DFT results

compound & case & method & remark & minimum segregation energy over all sites, relative to a substitutional site in bulk HfO2 (negative if bound) [eV] \\
\hline
La-substituted Hf site at the (110) twin boundary of monoclinic-phase HfO2 & charge -1, one solute atom per 1.15 nm² & GGA-PBEsol & not checked against measurements; no finite-size charge correction & -0.92 \\